Ta (Im-3m), Cu on Ta's site at the coherent twin boundary on (112), after sliding sideways from the ideal structure
functional: DFT-r2SCAN
copper Bader net charge at the nearest site to the fault plane: -0.76 e
d_min(Cu–X) at the site nearest the fault plane, X = any neighboring atom: 2.799 Å
Bader charge on Cu in the bulk-like region far from the fault: -0.78 e
shortest interatomic distance to Cu at a site far from the fault: 2.838 Å
relaxation volume at a bulk-like site far from the fault plane: -5.4 Å^3

bare Cu2O(111), surface Cu atom (bonded to 2 O, and to Cl of the adsorbate; 0.5 Å below the adsorbate-free surface's top heavy atom) beside reacted Si2Cl6 (split into Cl4Si2 (on Cu and O) and 2 × Cl (on Cu)), coverage 0.81 per nm²
functional: r2SCAN on r2SCAN+rVV10 geometries
remark: another termination may be more stable; the surface is metastable, as it has a lower form; other products may be lower
ground-state Bader charge of Cu: 0.68 e

cubic ScAl (Pm-3m), substitutional Cu impurity at the Sc site
functional: DFT-r2SCAN
partial charge on copper from Bader analysis: -1.17 e
μ(Cu): 0 μ_B
V_rel: -9.0 Å^3
shortest Cu-Al interatomic distance: 2.64 Å
shortest Cu-Sc interatomic distance: 3.41 Å

orthorhombic ZrSi2 (Cmcm), diffusion of interstitial Cu, axis convention c < a < b
functional: DFT-r2SCAN
q_Bader(Cu) at the transition state: -0.50 e
μ(Cu) at the transition state: 0 μ_B
transition-state relaxation volume: 14.6 Å^3
shortest Cu–Si separation in the transition-state geometry: 2.25 Å
shortest Cu–Zr separation in the transition-state geometry: 2.67 Å

bare (111)-oriented copper surface, surface Cu atom (bonded to 9 Cu, and to C of the adsorbate; 0.2 Å above the adsorbate-free surface's top heavy atom; one of 2 alike) beside intact adsorbed tricarbonyl(1,3-cyclohexadiene)ruthenium, surface coverage 1.14 nm⁻²
functional: r2SCAN on r2SCAN+rVV10 geometries
remark: partly dissociated, with a bond stretched by over 18%; at best metastable, as a reacted form is lower
ground-state Bader charge of Cu: 0.11 e
Bader atomic charge q(Cu) in the core-hole final state, hole charge counted: 0.58 e
difference between the highest and lowest initial-state Cu 2p3/2 shifts of like atoms: 0.06 eV

hexagonal GaN (P63mc), cleavage along a (10-10) plane decorated with Cu interstitials, hexagonal wurtzite, copper at 1.51 atoms per nm² or 1 per 4 primitive cells in the plane, uncharged cell, to be split between atomic planes 1.84 Å apart exposing Ga and N on both surfaces, Cu embedded in the host before separation
functional: DFT-r2SCAN
partial charge on copper from Bader analysis: 0.41 e
shortest Cu-N interatomic distance: 2.004 Å
length increase ΔL perpendicular to the sheet: 0.13 Å

Al3Sc (Pm-3m), Cu on Al's site at the coherent twin boundary on (111), a mirror twin
functional: r2SCAN (VASP)
copper Bader net charge at the nearest site to the fault plane: -1.1 e
minimum Cu–Al separation for the site nearest the fault plane: 2.645 Å
distance of the Cu atom from its nominal position when occupying the site nearest the fault plane: 0.04 Å
Bader charge on Cu in the bulk-like region far from the fault: -0.9 e
shortest nearest-neighbour distance d(Cu–Al) at a site remote from the fault: 2.810 Å
distance of the Cu atom from its ideal site in the bulk-like region far from the fault: 0.02 Å